gaseous InBr3(SMe2)⁻, doublet, anion of: tribromo(dimethyl sulfide)indium by ωB97X-D3(BJ) => shortest In-Br distance (center to ligand) 2.657 Å, longest In-Br distance (center to ligand) 2.669 Å, In-S distance 2.757 Å, smallest Br-In-Br angle 115 degrees, largest Br-In-Br angle 125 degrees, smallest Br-In-S angle 81 degrees